Calculated properties

According to r2SCAN+U, YVO4 (I41/amd, no. 141) has an E_f of -3.22 eV per atom. According to r2SCAN, RuRh7 (Fm-3m, no. 225) has an E_f of 0.02 eV per atom. At the r2SCAN+rVV10 level, CsSmSiS4 (P212121, no. 19) shows an E_f of -1.70 eV per atom. At the vdW-DF3-opt2 level, La4NCl5 (C2/m, no. 12) shows an E_f of -2.16 eV per atom. According to r2SCAN+rVV10, Cd2AuGaSe4 (Cm, no. 8) has an E_f of -0.49 eV per atom. According to PBEsol, V3N2 (Pmn21, no. 31) has an E_f of -1.14 eV per atom. At the r2SCAN level, BaO2 (Pa-3) shows an E_f of -1.90 eV per atom. In the lab, BaO2 (I4/mmm) shows a formation enthalpy of -634.3 kJ/mol (single crystal, 298 K). At the r2SCAN+rVV10 level, CuInSnSe4 (I-4) shows an E_f of -0.48 eV per atom. At the r2SCAN+U level, CuMg14ZnO16 (Cmmm, no. 65) shows an E_f of -2.81 eV per atom. At the HSE06 level, Sr5Mo2N7 (P-1, no. 2) shows an E_f of -0.92 eV per atom. At the r2SCAN level, Ti4N5 (I4/m, no. 87) shows an E_f of -1.73 eV per atom. At the r2SCAN level, cubic TiC shows an E_f of -0.98 eV per atom. Experimentally, TiC (Fm-3m) has a formation enthalpy of -43.9 kcal/mol (cubic face-centered). At the r2SCAN+rVV10 level, PbSn4Te5 (I4/mmm, no. 139) shows an E_f of -0.32 eV per atom. At the r2SCAN level, Sc4GeN3 (P63/mmc, no. 194) shows an E_f of -1.83 eV per atom. According to r2SCAN, Hf6PtAl2 (P-62m, no. 189) has an E_f of -0.52 eV per atom. According to r2SCAN, β-CdP2 (P43212) has an E_f of -0.20 eV per atom. At the r2SCAN level, LaScGe2O7 (P21/c, no. 14) shows an E_f of -2.76 eV per atom. According to r2SCAN, Gd3ScO6 (Cmc21, no. 36) has an E_f of -3.72 eV per atom. According to r2SCAN, Ag3TiSe4 (P-43m, no. 215) has an E_f of -0.52 eV per atom. At the r2SCAN level, LuRuH3 (Cmcm, no. 63) shows an E_f of -0.54 eV per atom. At the r2SCAN level, CoNi2B (Pnma, no. 62) shows an E_f of -0.16 eV per atom. At the r2SCAN+rVV10 level, Hf3GeO8 (P-43m, no. 215) shows an E_f of -3.38 eV per atom. According to r2SCAN, YMg2In3 (Cmmm, no. 65) has an E_f of -0.38 eV per atom. According to r2SCAN, NaPt5Be4 (P4/mmm, no. 123) has an E_f of -0.69 eV per atom. According to r2SCAN, ThGe2 (Cmcm, no. 63) has an E_f of -0.65 eV per atom. At the r2SCAN level, Sc2Zr5O13 (P1, no. 1) shows an E_f of -3.73 eV per atom. According to r2SCAN, Co3S8 (R-3, no. 148) has an E_f of -0.36 eV per atom. At the r2SCAN level, Mg2TiIn4 (I4/mmm) shows an E_f of -0.17 eV per atom. According to r2SCAN+rVV10, Na2PdS2 (Cmc21) has an E_f of -0.99 eV per atom. At the r2SCAN level, RbZnPO4 (P21) shows an E_f of -2.31 eV per atom. According to r2SCAN+rVV10, Cs4P2Se9 (C2/c, no. 15) has an E_f of -0.84 eV per atom. According to r2SCAN, Ba2ZnTeO6 (R-3m) has an E_f of -2.21 eV per atom.